- BaLuCuSe3 (Cmcm): r²SCAN+rVV10 first-neighbor distance r(Cu–Se) 2.44 Å, first-neighbor distance r(Lu–Se) 2.77 Å, first-neighbor distance r(Ba–Se) 3.23 Å
- PdNbTaTi (F-43m): r²SCAN first-neighbor distance r(Ta–Nb) 2.78 Å, first-neighbor distance r(Ti–Nb) 2.78 Å, first-neighbor distance r(Ti–Pd) 2.78 Å
- Sn6SbTe3S2 (C2/m): r²SCAN+rVV10 first-neighbor distance r(Sn–S) 2.87 Å, first-neighbor distance r(Sn–Sb) 3.02 Å, first-neighbor distance r(Sn–Te) 3.08 Å
- MoW3Se4S4 (P3m1): r²SCAN+rVV10 first-neighbor distance r(W–S) 2.42 Å, first-neighbor distance r(Mo–Se) 2.51 Å, first-neighbor distance r(W–Se) 2.52 Å
- AgMgBa4 (P4/mmm): r²SCAN first-neighbor distance r(Ba–Ag) 3.56 Å, first-neighbor distance r(Ba–Mg) 3.74 Å
- NiNbTi2 (P4/mmm): r²SCAN first-neighbor distance r(Ti–Ni) 2.64 Å, first-neighbor distance r(Ti–Nb) 2.79 Å
- YHf2Co2 (I4/mmm): r²SCAN first-neighbor distance r(Co–Co) 2.20 Å, first-neighbor distance r(Hf–Co) 2.60 Å, first-neighbor distance r(Y–Co) 3.26 Å
- Fe3CaGe2 (P63/mmc): r²SCAN first-neighbor distance r(Fe–Ge) 2.41 Å, first-neighbor distance r(Fe–Fe) 2.51 Å, first-neighbor distance r(Ca–Ge) 3.06 Å
- Zn6Mg6Y (Immm): r²SCAN first-neighbor distance r(Zn–Zn) 2.66 Å, first-neighbor distance r(Mg–Zn) 2.77 Å, first-neighbor distance r(Mg–Mg) 2.85 Å, first-neighbor distance r(Y–Mg) 3.24 Å
- SnPd3La4 (Pmm2): r²SCAN first-neighbor distance r(Pd–Pd) 2.96 Å, first-neighbor distance r(La–Pd) 2.99 Å, first-neighbor distance r(Pd–Sn) 2.99 Å
- Bi3In2 (P1): r²SCAN+rVV10 first-neighbor distance r(In–Bi) 3.03 Å
- TiCoRhGa (F-43m): r²SCAN first-neighbor distance r(Co–Ga) 2.59 Å, first-neighbor distance r(Ti–Co) 2.59 Å, first-neighbor distance r(Ti–Rh) 2.59 Å
- Au3CuBa6 (P21/m): r²SCAN first-neighbor distance r(Cu–Au) 2.78 Å, first-neighbor distance r(Au–Au) 3.01 Å, first-neighbor distance r(Ba–Au) 3.24 Å, first-neighbor distance r(Ba–Cu) 3.29 Å
- SmPd2Ga (Pnma): r²SCAN first-neighbor distance r(Pd–Ga) 2.54 Å, first-neighbor distance r(Sm–Ga) 3.05 Å
- AlFeCoO4 (P41): r²SCAN+U first-neighbor distance r(Fe–O) 1.89 Å, first-neighbor distance r(Al–O) 1.90 Å, first-neighbor distance r(Co–O) 2.04 Å
- NiCs2P2 (Cmcm): r²SCAN+rVV10 first-neighbor distance r(P–P) 2.17 Å, first-neighbor distance r(Ni–P) 2.23 Å, first-neighbor distance r(Cs–Ni) 3.40 Å, first-neighbor distance r(Cs–P) 3.51 Å